{"formula": "trigonal LiYbAg2Sb2", "sg": "P-3m1, #164", "case": "-1.5% biaxial strain in the (0001) plane", "xc": "r2SCAN meta-GGA", "avg. in-plane stress (+ = tension) [GPa]": -1.764}
{"formula": "trigonal Sr3NbFe2S9", "sg": "P-3m1, #164", "xc": "optB86b-vdW", "density of states within about 0.4 eV of the Fermi energy [states/eV per atom]": 0.583, "near-E_F spin polarization [%]": -33.98, "largest local spin magnetic moment μ_spin [μB]": 2.480}
{"formula": "tetragonal Tl3NbO4", "sg": "I-42m, #121", "xc": "BEEF-vdW", "hole effective mass (harmonic mean over directions) [m_e]": 1.067}
{"formula": "NiCu4Al2", "sg": "R-3m", "case": "+0.8% uniaxial strain along [11-20]", "xc": "HSE06 hybrid DFT", "density of states within about 0.2 eV of the Fermi energy [states/eV per atom]": 0.251}
{"formula": "cubic K2NaNF6", "sg": "Fm-3m, #225", "xc": "DFT (PBEsol)", "cell volume per atom [Å³ per atom]": 12.8}
{"formula": "hexagonal MnAl2Ge", "sg": "P63/mmc, #194", "xc": "MACE-MPA-0 (machine-learned potential)", "Voigt–Reuss–Hill shear modulus [GPa]": 27.22, "Young's modulus E in the Hill approximation [GPa]": 75.83, "C11 [GPa]": 161.9, "C12 [GPa]": 152.3, "C13 [GPa]": 46.53, "C33 [GPa]": 246.8}
{"formula": "ZrSnSe2Te2", "sg": "P2/m", "xc": "r²SCAN+rVV10", "density of states within about 0.2 eV of the Fermi energy [states/eV per atom]": 0.302, "Voigt–Reuss–Hill shear modulus [GPa]": 12.43, "Young's modulus E in the Hill approximation [GPa]": 32.41, "ν_H": 0.304}
{"formula": "orthorhombic Ni3CuAl4", "sg": "Pmmm, #47", "case": "on the lattice of Pt3CuAl4", "xc": "r2SCAN meta-GGA", "mean NN distance [Å]": 2.618, "average of the 14 shortest interatomic distances from the Ni site [Å]": 2.810}